Computed values

Task: estimate the hybrid DFT (HSE06) result for Zn at a substitutional site complexed with a F interstitial in Si (silicon) (charge +1, spin 1, about Cs symmetry, nucleus: Si with 3 Si at 2.32 to 2.34 Å and 1 Zn at 2.44 Å, with the most spin) (remark: the ground state is unsure; not fully relaxed; sensitive to the k-mesh; the isotropic part lacks core polarization).
Answer: isotropic ²⁹Si hyperfine coupling a -23.5 MHz and axial ²⁹Si hyperfine coupling b (A∥ = a + 2b) -17.6 MHz